| compound | space group | case | functional | remark | result |
|---|---|---|---|---|---|
| Hf2Te | P4/nmm | - | r2SCAN+D3 | - | shear modulus 40 GPa; Young's modulus 94 GPa |
| Mg12FeO13 | R-3 | - | r2SCAN+U | the magnetic order is undecided | largest atomic moment 3.44 μB; magnetisation 0.19 T; lead of parallel spins over the best other order -1 meV per magnetic atom |
| BaGa2Si2Se8 | P422 | - | HSE06 hybrid DFT | - | theoretical band gap 2.76 eV |
| TaNb2B4 | Immm | - | r2SCAN meta-GGA | - | formation energy -0.82 eV per atom |
| Lu2Sc3O7 | C2/m | - | DFT (PBEsol) | - | bulk modulus 189 GPa |
| MgCd2ZnTe4 | P-4m2 | - | r2SCAN meta-GGA | - | bulk modulus 42 GPa |
| (110) Cd3Al2Si3P8 surface | Pc | - | r2SCAN+rVV10 | - | surface energy 0.85 J/m² |
| Cd2BeO3 | Cmc21 | N on O's site | the study of a defect (r2SCAN, along one configuration coordinate) | - | defect's Huang-Rhys factor 11.2; room-temperature width of the acceptor's emission band 0.45 eV |
| ordered NaTa0.5Nb0.5Te2 | P-6m2 | - | r2SCAN+rVV10 | - | density 6.91 g/cm³; cohesive energy 4.09 eV/atom |
| Mg13Al16 | I-43m | (310) surface | r2SCAN meta-GGA | - | surface energy 0.79 J/m² |
| KPbOF | F-43m | - | r2SCAN meta-GGA | - | holes' distance to the next band at their edge 0.00 eV |
| EuRhAsF | P4/nmm | - | r2SCAN meta-GGA | - | volume 17.6 Å³ per atom |